First-principles data

Task: estimate the rev-vdW-DF2 result for the band of the rock of AsH2 bonded to Ge (one mode per cell) at the reacting site after the step AsH3(g) + H* → AsH2* + H2(g) (at a surface Ge atom) on (111)-oriented Ge with H surface termination (A<sub>cell</sub> = 1.2 nm²) (remark: not checked against measurements; the product may have lower forms).
Answer: infrared intensity (per cell, field normal to the surface) 0.0 km/mol

Task: estimate the CCSD(T)//ωB97X-D3(BJ) result for the gas-phase dissociative electron attachment e⁻ + GaMe2Cl → GaMe2⁻ + Cl (remark: not checked against measurements).
Answer: thermochemical threshold energy at 0 K 3.68 eV

Task: estimate the ωB97M-V//ωB97X-D3(BJ) result for the reaction PtOF(g) + e⁻ → PtO⁺(g) + F(g) + 2e⁻ (remark: not checked against measurements; a ground state's spin is unsure).
Answer: thermochemical threshold energy at 0 K 13.66 eV

Q: What does DFT-LDA give for aluminum and fluorine co-doped monoclinic HfO<sub>2</sub> (P21/c) with cation-site and anion-site dopant fractions of 12.5% and 6.25% respectively (cell and ions relaxed to zero stress, single Hf<sub>28</sub>Al<sub>4</sub>O<sub>60</sub>F<sub>4</sub> SQS cell) (remark: not checked against measurements)?
A: The shortest edge of the pseudocubic cell is 5.016 Å, the middle edge of the pseudocubic cell is 5.065 Å and the longest edge of the pseudocubic cell is 5.248 Å.

Task: estimate the LAK with a full core hole on r2SCAN geometries result for an O atom (neighbours Ga at 1.84 Å (which has 4 O), Zn at 2.01 Å (4 O), In at 2.10 Å (5 O); 2.46 Å from the defect) at an O vacancy (charge +2; the missing O was bonded to 2 In and 1 Zn; nearest metals In at 2.2 Å, Zn at 2.4 Å, In at 2.4 Å, In at 3.1 Å and Zn at 3.2 Å) in amorphous In-Ga-Zn oxide (In:Ga:Zn = 2:1:1) (remark: such values missed their lab check; a learned potential made the glass).
Answer: shift of the onset of the O K-edge absorption (relative to the same atom without the defect) -0.29 eV and shift of the centroid of the O K-edge absorption (relative to the same atom without the defect) -0.22 eV

Q: What does r2SCAN+rVV10//rev-vdW-DF2 give for NO adsorbed on Co/Si-terminated CoSi(100) (lateral cell area: 1.17 nm²) (remark: not checked against measurements; a forced packing, past saturation; the slab's lower magnetic state isn't used)?
A: The mean adsorption energy per adsorbate (negative if bound) (15.4 per nm²) is -1.16 eV.

Task: estimate the r2SCAN+rVV10 result for antipolar orthorhombic (Pbca) ZrO2 with Ce on 6.25% of the cation sites (clamped to the polar phase's (111) plane at -1% biaxial strain, in its own lowest orientation, one quasi-random Zr30Ce2O64 cell) (remark: not checked against measurements).
Answer: energy relative to the polar Pca21 film -10.9 meV per formula unit

Q: What does r2SCAN+rVV10 give for a rearranged form of bare monoclinic HfO2(001), after replacing 5.7 O per nm² by 2 Cl each (1.05 nm² cell) (remark: a rebuilt layer, which a real surface needn't reach)?
A: The shift of the vacuum level from the unmodified surface (against the potential deep in the slab) is 0.42 eV.

Q: What does GGA-PBEsol give for the polar Pca2₁ phase of HfO<sub>2</sub> with 12.5 cat.% Gd and compensating vacancies on 3.12% of O sites (0 GPa, one Hf<sub>28</sub>Gd<sub>4</sub>O<sub>62</sub> quasirandom supercell, spatially uniform +P to −P switching, tetragonal pathway) (remark: the same calculation in r2SCAN+rVV10 missed its lab check; real films switch at far lower fields)?
A: The intrinsic coercive field from the path's steepest slope (forward) is 9.0 MV/cm and the intrinsic coercive field from the path's steepest slope (backward) is 2.0 MV/cm.

Q: What does LAK on r2SCAN geometries give for a Ga atom (neighbours O at 1.80, 1.82, 1.83 and 1.85 Å; nearest metal Ga at 3.01 Å; 4.52 Å from the defect) at interstitial H (charge 0; as unbonded H; nearest metals Ga at 2.4 Å, Ga at 2.7 Å, Ga at 2.8 Å, Ga at 2.9 Å and Ga at 3.0 Å) in Ga<sub>2</sub>O<sub>3</sub> (amorphous) (remark: a learned potential made the glass; the isotropic part lacks core polarization; this form is never the stable one in HSE06)?
A: The isotropic ⁶⁹Ga hyperfine coupling is 13.9 MHz, the principal ⁶⁹Ga hyperfine value (smallest in size) is 12.3 MHz, the principal ⁶⁹Ga hyperfine value (middle in size) is 12.5 MHz and the principal ⁶⁹Ga hyperfine value (largest in size) is 16.9 MHz.

Q: What does r2SCAN+rVV10 give for polar orthorhombic (space group No. 29) HfO<sub>2</sub> co-substituted with Al (3.12% of cation sites) and Sc (3.12% of cation sites) plus compensating O-site vacancies (1.56% of O sites) (zero stress, single Hf<sub>30</sub>AlScO<sub>63</sub> SQS cell, homogeneous polarization switching with polar and spacer layers interchanged)?
A: The mean travel of the anions relative to the cations is 0.540 Å and the effective charge of an anion over its travel is -1.94 e.

Task: estimate the B2GP-PLYP-D3(BJ)//ωB97X-D3(BJ) result for the gas-phase dissociative electron attachment e⁻ + RhMeCl → RhMe + Cl⁻ (remark: not checked against measurements; a ground state's spin is unsure).
Answer: thermochemical threshold energy at 0 K -0.22 eV

Q: What does rev-vdW-DF2//r2SCAN+rVV10 give for AlMe2Cl adsorbed on bare α-MoO3(010) (molecular adsorbate, areal density 0.77 nm⁻²) (remark: not checked against measurements; the gap nearly closes, so it's sensitive to the cell and method; at best metastable, as a reacted form is lower in r2SCAN+rVV10)?
A: The adsorption energy (against half a free [AlMe2Cl]2 molecule) is -0.14 eV.

Task: estimate the optB88-vdW//rev-vdW-DF2 result for MoO(NH)(OH)(ad) → MoO<sub>2</sub>(NH)(ad) + H(ad) on β-Mo<sub>2</sub>N(001) (Mo/N-terminated) (remark: the same calculation in rev-vdW-DF2 missed its lab check; the program warned about an electronic state).
Answer: activation barrier from the adsorbed reactant 0.84 eV

Q: What does PBEsol on r2SCAN+rVV10 geometries give for a free-standing (110) film of 6 cation layers cut from tetragonal (P42/nmc) ZrO2 (indexed on a 3.6 × 3.6 × 5.2 Å cell, with 1 HF taken up on each face per 26 Å² cell) (remark: not checked against measurements; it may have no barrier to the lower form; sensitive to the arrangement of H; only metastable)?
A: The magnitude of the difference between its faces' vacuum levels is 0.01 eV.

Q: What does harmonic transition-state theory on r2SCAN+rVV10//rev-vdW-DF2 give for the elementary step SiH<sub>2</sub>I* + * → SiH<sub>2</sub>* + I* on NbSi<sub>2</sub>(10-12) with Si termination (remark: the same calculation in rev-vdW-DF2 missed its lab check on barriers; a bond is so stretched that an adsorbate may be little more than its pieces; the saddle has no imaginary mode on a rigid slab)?
A: The log10 of the forward rate constant in s⁻¹ (200 °C) is 12.2, the log10 of the forward rate constant in s⁻¹ (300 °C) is 12.2 and the log10 of the forward rate constant in s⁻¹ (400 °C) is 12.2.

Q: What does HSE06-D3(BJ)//r2SCAN+rVV10 give for the etch step (*O)SiF3 + HCOOH(g) → *OH + SiF3(OCHO)(g) (HCOOH breaking the last Si-O back bond; once the site has reacted with 2 HF) on noncrystalline SiO<sub>2</sub> surface with 4.1 OH per 100 Å² (reacting Si initially has nearest neighbors F at 1.56, 1.57 and 1.57 Å and O at 1.60 Å and loses its bond to the one at 1.60 Å, 1.45 nm² cell) (remark: r2SCAN+rVV10 missed its lab check on barriers; a higher saddle may lie on the way; one patch of a glass that a learned potential made; one site of one small amorphous model; the saddle covers only a later part of the step; the saddle covers only part of the step; the surface is metastable, as it has a lower form)?
A: The reverse barrier (from the adsorbed products) is 0.13 eV.

Task: estimate the RPBE//r2SCAN+rVV10 result for the reaction Cr* + Hacac(g) → Cr(acac)* + H* (on O) at a top Cr atom (originally bonded to 5 O) on unpassivated Cr<sub>2</sub>O<sub>3</sub>(01-12) surface (A = 1.32 nm² per surface cell) (remark: not checked against measurements).
Answer: reaction energy of the ligand's uptake -0.68 eV

Task: estimate the HSE result for a C dangling bond (backed by three Si) near the interface of SiO2 on the polar faces of 4H-SiC (0.8 Å into the 4H-SiC from interface 2, the C face, (000-1), of 4H-SiC against SiO2, total charge -1, reaction: C-H + H in a bond of the channel → bare C + H2) (remark: one path at one site in one model; the bonds that change differ from those named; an end point may not be fully relaxed; more than one step, with one saddle converged; the path dips below its end; this method missed its lab check).
Answer: reverse barrier 2.74 eV

Task: estimate the rev-vdW-DF2 result for the reaction Ru(acac)2(CO)* → Ru(acac)2* + CO* on Al-terminated RuAl(100) (acac: acetylacetonate) (remark: this method missed its lab check; the saddle has no imaginary mode on a rigid slab).
Answer: activation barrier from the adsorbed reactant 1.48 eV

Q: What does ωB97M-V/SMD//B3LYP-D4 give for the third intermediate in the aqueous cleavage of the Si-N bond of Si(NH2)3-NHSiH3 (a cluster model of silicon nitride) by HF with H3O⁺ (3 further explicit waters, etchant at 1 mol/L, its parts already together, associative path; at this point: adduct)?
A: The Si-N Wiberg bond order (bond to the leaving group) is 0.68, the intrinsic atomic orbital charge on the central Si is 1.78 e and the intrinsic atomic orbital charge on the leaving N is -1.19 e.

Q: What does r2SCAN with HSE06 band edges + a polaron self-interaction correction give for Na on Ti's site in cubic SrTiO3 [Pm-3m] (remark: a charge may not be stable; the host's gap is unsure; the carriers probably lie mostly on the host's atoms)?
A: The transition level above valence band (-1/-2) is 0.38 eV, the transition level below conduction band (-1/-2) is 2.95 eV, the transition level above valence band (-2/-3) is 0.46 eV and the transition level below conduction band (-2/-3) is 2.88 eV.

Task: estimate the r2SCAN on r2SCAN+rVV10 geometries result for one Kr atom in borophosphosilicate glass with a 3:2:14 molar ratio of boron to phosphorus to silicon (model composition Si<sub>28</sub>B<sub>6</sub>P<sub>4</sub>O<sub>75</sub>) (remark: not checked against measurements; the glass is a bond-switching model).
Answer: solution energy at the lowest site (from the free gas, negative if bound, median over 5 cells) 0.02 eV

Q: What does transition-state theory on rev-vdW-DF2//r2SCAN+rVV10 give for tetrakis(ethylmethylamido)hafnium adsorbed on a full inhibitor layer of aniline (bound by aniline → C6H6N* + ½ H2; 1.9 per nm²) on clean Ru(0001) (supercell area 1.57 nm², p<sub>gas</sub> = 10 Pa) (remark: not checked against measurements; with estimated vibrations)?
A: The log10 of the equilibrium fractional coverage by the intact molecule, ignoring reactions (250 °C) is -7.8.

Q: What does ωB97X-D3(BJ) give for gaseous SiH2BrI⁺ (doublet, cation of: bromoiodosilane)?
A: The Hirshfeld spin population on the Br atom is 0.31 and the Hirshfeld spin population on the I atom is 0.68.

Q: What does r²SCAN give for H at an interstitial site adjacent to H at an interstitial site in rhombohedral perovskite AlLaO<sub>3</sub> (minimum-energy configuration at every charge state) (remark: rough, as the host's stress is far from linear; not checked against measurements)?
A: The relaxation volume (charge 0) is 7.9 Å³, the slope of the formation energy with tensile biaxial strain in the (001) plane (charge 0) is -84 meV/%, the slope of the formation energy with tensile strain under uniaxial stress along [100] (charge 0, minimum over orientations) is -78 meV/% and the slope of the formation energy with tensile strain under uniaxial stress along [100] (charge 0, maximum over orientations) is 28 meV/%.

Task: estimate the ωB97X-D3(BJ) result for gaseous AlCl2 (name: aluminium dichloride).
Answer: harmonic wavenumber (mode 1 of 3 in ascending order) 150 cm-1, harmonic wavenumber (mode 2 of 3 in ascending order) 472 cm-1 and harmonic wavenumber (mode 3 of 3 in ascending order) 583 cm-1

Q: What does ωB97X-D3(BJ) give for the gas-phase reaction MoOCl4 + SiCl(OSiH3)3 → Mo(OSi(OSiH3)3)Cl5 (second reactant: a molecular model of a chloride; surface modeled: silica)?
A: The Hirshfeld charge on the Mo in the product is 0.80 e and the Hirshfeld charge on the Si at the reaction site in the product is 0.62 e.

Q: What does LAK + Boltzmann transport with a constant mean free path give for HfWSi [Pnma] (r2SCAN structure, axes b < a < c) (remark: the same calculation in r2SCAN missed its lab check; a component's sign depends on the scattering that is assumed)?
A: The ordinary weak-field Hall coefficient at 295 K (negative if electron-like) (field along a) is -0.295 ×10⁻¹⁰ m³/C, the ordinary weak-field Hall coefficient at 295 K (negative if electron-like) (field along b) is -3.44 ×10⁻¹⁰ m³/C, the ordinary weak-field Hall coefficient at 295 K (negative if electron-like) (field along c) is 0.244 ×10⁻¹⁰ m³/C and the ordinary weak-field Hall coefficient at 295 K (negative if electron-like) (averaged over directions) is -1.16 ×10⁻¹⁰ m³/C.

Task: estimate the B3LYP-D4/C-PCM result for the fourth intermediate in the aqueous cleavage of the Si-N bond of Si(NH2)2F-N(SiH3)2 (a cluster model of silicon nitride) by water (helped by H3PO4) (3 further explicit waters, etchant at 1 mol/L, associative path; at this point: adduct).
Answer: Si-N distance (bond to the leaving group) 1.800 Å

Q: What does CCSD(T)//ωB97X-D3(BJ) give for the electron-attachment-induced fragmentation of vapor-phase TiHCl<sub>2</sub> into TiHCl⁻ and neutral Cl (remark: not checked against measurements; a ground state's spin is unsure)?
A: The thermochemical threshold energy at 0 K is 3.91 eV.

Task: estimate the r2SCAN-D4/SMD//B3LYP-D4 result for H<sub>3</sub>O⁺-mediated Si–C bond hydrolysis in SiF<sub>3</sub>–CH<sub>3</sub> (low-k SiCOH cluster model) in aqueous solution (1 further explicit water, etchant at 1 mol/L, associative path) (remark: this method missed its lab check; with so few waters the separated reactants lie too high, so the etchant seems too reactive).
Answer: Gibbs energy barrier at 25 °C (largest rise from the reactants or any minimum reached first) 190.5 kJ/mol and log10 of the Eyring rate per bond in s⁻¹ (25 °C, 1 mol/L of etchant) -20.6